Calculated properties

DFT (PBEsol) run on UHg2 (No. 191), (10-10) face, 4.4 Å film finished: DOS within ~0.2 eV of EF = 2.403 states/eV per atom, spin polarisation in the vicinity of the Fermi level = 48.09 %, largest local magnetic moment (spin contribution) = 2.818 μ_B
r2SCAN meta-GGA run on W3RuIr2 (No. 123), (101) face, 8.0 Å film finished: DOS within ~0.2 eV of EF = 0.888 states/eV per atom
r2SCAN+SOC run on VMo3 (No. 225) finished: DOS within ~0.2 eV of EF = 0.513 states/eV per atom, mean magnitude of the group velocity on the Fermi surface = 6.577 10⁵ m/s
DFT (PBEsol) run on dibarium nitride (Ba2N) (No. 166), (10-11) face, 16.8 Å film finished: DOS within ~0.2 eV of EF = 0.624 states/eV per atom
HSE06 hybrid DFT run on Ag3Te2 (No. 113), (001) face, 20.5 Å film finished: DOS within ~0.2 eV of EF = 0.574 states/eV per atom
mBEEF run on SrPdAl3, (100)-cut slab, about 13 Å thick, with Mg for the outermost Al finished: DOS within ~0.2 eV of EF = 0.456 states/eV per atom
HSE06 hybrid DFT run on SrIr2As2 (No. 139), (100) face, 8.1 Å film finished: DOS within ~0.2 eV of EF = 0.211 states/eV per atom
HSE06 hybrid DFT run on Zr5NO2, (110)-cut slab, about 10 Å thick (on the ordered crystal's own axes), with Se for the outermost O finished: DOS within ~0.2 eV of EF = 0.473 states/eV per atom
WC+SOC run on Au2Al, (001)-cut slab, about 11 Å thick finished: DOS within ~0.2 eV of EF = 0.315 states/eV per atom
r2SCAN meta-GGA run on Rb2CoF4 (No. 139), (001) face, 13.7 Å film finished: DOS within ~0.2 eV of EF = 0.619 states/eV per atom, spin polarisation in the vicinity of the Fermi level = -100 %, largest local magnetic moment (spin contribution) = 2.747 μ_B
DFT (PBEsol) run on Hf4SiP (No. 124), (101) face, 6.0 Å film finished: DOS within ~0.2 eV of EF = 0.820 states/eV per atom
r2SCAN+rVV10 run on V5Mo (C2/m), (110) surface, 11.0 Å film finished: DOS within ~0.2 eV of EF = 1.433 states/eV per atom